Simulation summary

Tersoff (force field) gives Ge5Si (#156) a lowest optical-branch frequency at the BZ center (negative for an imaginary mode) of 93.85 cm-1.
GGA-PBEsol gives Li3N (P6/mmm) (+1.5% biaxial strain in the (10-10) plane) (remark: without LO-TO splitting) a maximum zone-center phonon frequency (no LO-TO splitting) of 639 cm-1.
GGA-PBE gives Sc6Ni7Zn8Al8 (Fm-3m) a net magnetic moment μ of 0.00 μ_B/atom.
r²SCAN predicts that a freestanding sheet of Mo2S3Se (-0.75% uniaxial strain along a shortest lattice vector) (remark: doubtful) has a hole effective mass (harmonic mean over directions) of 3.038 m₀.
MACE-MPA-0 (machine-learned potential) predicts that VTi3Si8 (#25) has a formation energy of -0.50 eV/atom.
HSEsol gives a freestanding sheet of SnGeTe2 a theoretical direct band gap of 1.007 eV.
DFT-LDA predicts that NaMnBi (#129) (-1.5% biaxial strain in the (110) plane) has a net magnetic moment μ of 0.00 μ_B/atom.
PBE+U predicts that Sr2ScCrO5 (Ima2) has an atomic volume of 14.9 Å³ per atom.